Calculated properties

We ran PBEsol (partly with r²SCAN force constants) + T-matrix and Boltzmann transport on the As_N defect in wurtzite GaN in P6_3mc (neutral, 1e20 defects/cm³, 300 K, relaxation-time approximation) (remark: the same calculation in r2SCAN missed its lab check) and found that its cut-off frequency below which phonon modes account for 50% of the lattice heat conduction is 2.1 THz and its MFP below which phonons contribute 50% of the lattice thermal conductivity is 630 nm.
When the Nb_Zn defect in wurtzite ZnO in P6_3mc (charge +3, no free-carrier scattering, 1e20 defects/cm³, 300 K, relaxation-time approximation) is calculated with PBEsol (partly with r²SCAN force constants) + T-matrix and Boltzmann transport (remark: the same calculation in r2SCAN missed its lab check on dopants that give free carriers; the defect's scattering is probably a little low; the change in the bonds probably reaches beyond the atoms calculated), the cut-off frequency below which phonon modes account for 50% of the lattice heat conduction is 1.6 THz and the MFP below which phonons contribute 50% of the lattice thermal conductivity is 110 nm.
When the O_i defect in wurtzite AlN (charge +1, 1 unpaired electron, no free-carrier scattering, 1e20 defects/cm³, 300 K, relaxation-time approximation) is calculated with r²SCAN + T-matrix and Boltzmann transport (remark: this method missed its lab check on dopants that give free carriers; the defect's scattering is probably a little low; leaves out scattering by the defect's spin or reorientation), the cut-off frequency below which phonon modes account for 50% of the lattice heat conduction is 3.4 THz and the MFP below which phonons contribute 50% of the lattice thermal conductivity is 600 nm.
When the Mg_In defect in ZnInGaO4 in R3m (ordered model, charge +1, no free-carrier scattering, 1e20 defects/cm³, 300 K, relaxation-time approximation) is calculated with HSE06 (partly with r²SCAN force constants) + T-matrix and Boltzmann transport (remark: the same calculation in r2SCAN missed its lab check on dopants that give free carriers; the defect's scattering is probably a little low; the real, disordered material conducts heat much less well), the cut-off frequency below which phonon modes account for 50% of the lattice heat conduction is 1.4 THz and the MFP below which phonons contribute 50% of the lattice thermal conductivity is 230 nm.
When the C_Al defect in AlSb in F-43m (charge +1, no free-carrier scattering, 1e20 defects/cm³, 300 K, relaxation-time approximation) is calculated with HSE06 (partly with r²SCAN force constants) + T-matrix and Boltzmann transport (remark: the same calculation in r2SCAN missed its lab check on dopants that give free carriers; the defect's scattering is probably a little low), the cut-off frequency below which phonon modes account for 50% of the lattice heat conduction is 1.2 THz and the MFP below which phonons contribute 50% of the lattice thermal conductivity is 650 nm.
We ran HSE06 (partly with r²SCAN force constants) + T-matrix and Boltzmann transport on Ge on C's site in 3C-SiC in F-43m (neutral, 1e20 defects/cm³, 300 K, relaxation-time approximation) (remark: the same calculation in r2SCAN missed its lab check; may not be converged in the phonon mesh) and found that its cut-off frequency below which phonon modes account for 50% of the lattice heat conduction is 2.1 THz and its MFP below which phonons contribute 50% of the lattice thermal conductivity is 2100 nm.
When the Cr_B defect in cubic BP (charge +1, 2 unpaired electrons, no free-carrier scattering, 1e20 defects/cm³, 300 K, relaxation-time approximation) is calculated with HSE06 (partly with r²SCAN force constants) + T-matrix and Boltzmann transport (remark: the same calculation in r2SCAN missed its lab check on dopants that give free carriers; leaves out scattering by the defect's spin or reorientation; from a small supercell, whose images affect the defect strongly), the cut-off frequency below which phonon modes account for 50% of the lattice heat conduction is 3.0 THz and the MFP below which phonons contribute 50% of the lattice thermal conductivity is 340 nm.
We ran r²SCAN + T-matrix and Boltzmann transport on the F_As defect in cubic BAs (neutral, F relaxed off the site, 1e20 defects/cm³, 300 K, relaxation-time approximation) (remark: this method missed its lab check) and found that its cut-off frequency below which phonon modes account for 50% of the lattice heat conduction is 1.8 THz and its MFP below which phonons contribute 50% of the lattice thermal conductivity is 590 nm.
We ran PBEsol (partly with r²SCAN force constants) + T-matrix and Boltzmann transport on Sn on Ga's site in zinc-blende GaSb in F-43m (charge +1, no free-carrier scattering, 1e20 defects/cm³, 300 K, relaxation-time approximation) (remark: the same calculation in r2SCAN missed its lab check on dopants that give free carriers; the defect's scattering is probably a little low; the host's gap nearly or wholly closes in this functional) and found that its cut-off frequency below which phonon modes account for 50% of the lattice heat conduction is 1.1 THz and its MFP below which phonons contribute 50% of the lattice thermal conductivity is 400 nm.
We ran PBEsol (partly with r²SCAN force constants) + T-matrix and Boltzmann transport on Mn on Ge's site in zinc-blende GeSi in F-43m (ordered model, neutral, 3 unpaired electrons, 1e20 defects/cm³, 300 K, relaxation-time approximation) (remark: the same calculation in r2SCAN missed its lab check; leaves out scattering by the defect's spin or reorientation; rough, as its electronic state depends on the k-points; the real, disordered material conducts heat much less well) and found that its cut-off frequency below which phonon modes account for 50% of the lattice heat conduction is 2.8 THz and its MFP below which phonons contribute 50% of the lattice thermal conductivity is 88 nm.
We ran r²SCAN + T-matrix and Boltzmann transport on substitutional Mn in cubic diamond (C) (charge state -1, free-carrier scattering neglected, defect concentration 1 × 10²⁰ cm⁻³, T = 300 K, RTA) (remark: this method missed its lab check on dopants that give free carriers) and found that its cut-off frequency below which phonon modes account for 50% of the lattice heat conduction is 5.4 THz and its MFP below which phonons contribute 50% of the lattice thermal conductivity is 950 nm.
We ran r²SCAN + T-matrix and Boltzmann transport on Ga on In's site in bixbyite In2O3 in Ia-3 (S6-symmetric In site, charge +2, no free-carrier scattering, 1e20 defects/cm³, 300 K, relaxation-time approximation) (remark: this method missed its lab check on dopants that give free carriers; the defect's scattering is probably a little low; rough, as an atom is too loosely held to be harmonic) and found that its cut-off frequency below which phonon modes account for 50% of the lattice heat conduction is 1.2 THz and its MFP below which phonons contribute 50% of the lattice thermal conductivity is 170 nm.
We ran r²SCAN + T-matrix and Boltzmann transport on Sb on Al's site in alpha-Al2O3 in R-3c (neutral, 1e20 defects/cm³, 300 K, relaxation-time approximation) (remark: this method missed its lab check; may not be converged in the phonon mesh) and found that its cut-off frequency below which phonon modes account for 50% of the lattice heat conduction is 5.0 THz and its MFP below which phonons contribute 50% of the lattice thermal conductivity is 36 nm.
We ran HSE06 (partly with r²SCAN force constants) + T-matrix and Boltzmann transport on V on Si's site in beta-Si3N4 in P63/m (charge -1, 2 unpaired electrons, no free-carrier scattering, 1e20 defects/cm³, 300 K, relaxation-time approximation) (remark: the same calculation in r2SCAN missed its lab check on dopants that give free carriers; the defect's scattering is probably a little low; leaves out scattering by the defect's spin or reorientation; this method makes the pure crystal's conductivity far too high) and found that its cut-off frequency below which phonon modes account for 50% of the lattice heat conduction is 2.7 THz and its MFP below which phonons contribute 50% of the lattice thermal conductivity is 370 nm.
When interstitial H in diamond-cubic Ge in Fd-3m (charge -1, no free-carrier scattering, 1e20 defects/cm³, 300 K, relaxation-time approximation) is calculated with HSE06 (partly with r²SCAN force constants) + T-matrix and Boltzmann transport (remark: the same calculation in r2SCAN missed its lab check on dopants that give free carriers; from a small supercell, whose images affect the defect strongly), the cut-off frequency below which phonon modes account for 50% of the lattice heat conduction is 1.1 THz and the MFP below which phonons contribute 50% of the lattice thermal conductivity is 800 nm.
We ran PBEsol (partly with r²SCAN force constants) + T-matrix and Boltzmann transport on the O_Si defect in diamond cubic Si in Fd-3m (neutral, O relaxed off the site, like an interstitial beside a vacancy, 1e20 defects/cm³, 300 K, relaxation-time approximation) (remark: the same calculation in r2SCAN missed its lab check; from a small supercell, whose images affect the defect strongly) and found that its cut-off frequency below which phonon modes account for 50% of the lattice heat conduction is 1.2 THz and its MFP below which phonons contribute 50% of the lattice thermal conductivity is 690 nm.
When Si on N's site in BN in F-43m (charge +2, 3 unpaired electrons, no free-carrier scattering, 1e20 defects/cm³, 300 K, relaxation-time approximation) is calculated with r²SCAN + T-matrix and Boltzmann transport (remark: this method missed its lab check on dopants that give free carriers; the defect's scattering is probably a little low; leaves out scattering by the defect's spin or reorientation), the cut-off frequency below which phonon modes account for 50% of the lattice heat conduction is 6.4 THz and the MFP below which phonons contribute 50% of the lattice thermal conductivity is 410 nm.
We ran HSE06 (partly with r²SCAN force constants) + T-matrix and Boltzmann transport on the Cl_O defect in wurtzite BeO in P6_3mc (charge +1, no free-carrier scattering, 1e20 defects/cm³, 300 K, relaxation-time approximation) (remark: the same calculation in r2SCAN missed its lab check on dopants that give free carriers; the defect's scattering is probably a little low) and found that its cut-off frequency below which phonon modes account for 50% of the lattice heat conduction is 8.2 THz and its MFP below which phonons contribute 50% of the lattice thermal conductivity is 59 nm.
When the Nb_In defect in cubic InP in F-43m (charge +2, no free-carrier scattering, 1e20 defects/cm³, 300 K, relaxation-time approximation) is calculated with PBEsol (partly with r²SCAN force constants) + T-matrix and Boltzmann transport (remark: the same calculation in r2SCAN missed its lab check on dopants that give free carriers; the defect's scattering is probably a little low; from a small supercell, whose images affect the defect strongly), the cut-off frequency below which phonon modes account for 50% of the lattice heat conduction is 0.97 THz and the MFP below which phonons contribute 50% of the lattice thermal conductivity is 430 nm.
We ran r²SCAN + T-matrix and Boltzmann transport on the C_Ga defect in 3C-GaP (charge +1, no free-carrier scattering, 1e20 defects/cm³, 300 K, relaxation-time approximation) (remark: this method missed its lab check on dopants that give free carriers; the defect's scattering is probably a little low) and found that its cut-off frequency below which phonon modes account for 50% of the lattice heat conduction is 1.8 THz and its MFP below which phonons contribute 50% of the lattice thermal conductivity is 650 nm.
We ran HSE06 (partly with r²SCAN force constants) + T-matrix and Boltzmann transport on the As_O defect in monoclinic HfO2 (threefold O site, charge -1, As relaxed off the site, no free-carrier scattering, 1e20 defects/cm³, 300 K, relaxation-time approximation) (remark: the same calculation in r2SCAN missed its lab check on dopants that give free carriers; the defect's scattering is probably a little low; the host's anharmonic force constants fit less well than usual) and found that its cut-off frequency below which phonon modes account for 50% of the lattice heat conduction is 2.1 THz and its MFP below which phonons contribute 50% of the lattice thermal conductivity is 30 nm.
When the Ni_Sn defect in rutile SnO2 (neutral, 1e20 defects/cm³, 300 K, relaxation-time approximation) is calculated with PBEsol (partly with r²SCAN force constants) + T-matrix and Boltzmann transport (remark: the same calculation in r2SCAN missed its lab check), the cut-off frequency below which phonon modes account for 50% of the lattice heat conduction is 2.6 THz and the MFP below which phonons contribute 50% of the lattice thermal conductivity is 69 nm.
When F on As's site in zinc-blende InAs in F-43m (charge +2, F relaxed off the site, no free-carrier scattering, 1e20 defects/cm³, 300 K, relaxation-time approximation) is calculated with PBEsol (partly with r²SCAN force constants) + T-matrix and Boltzmann transport (remark: the same calculation in r2SCAN missed its lab check on dopants that give free carriers; the defect's scattering is probably a little low; the host's gap nearly or wholly closes in this functional; rough, as a distortion around the defect is nearly unstable), the cut-off frequency below which phonon modes account for 50% of the lattice heat conduction is 0.70 THz and the MFP below which phonons contribute 50% of the lattice thermal conductivity is 180 nm.
When the N_As defect in zinc-blende AlAs in F-43m (neutral, 1e20 defects/cm³, 300 K, relaxation-time approximation) is calculated with HSE06 (partly with r²SCAN force constants) + T-matrix and Boltzmann transport (remark: the same calculation in r2SCAN missed its lab check), the cut-off frequency below which phonon modes account for 50% of the lattice heat conduction is 1.7 THz and the MFP below which phonons contribute 50% of the lattice thermal conductivity is 430 nm.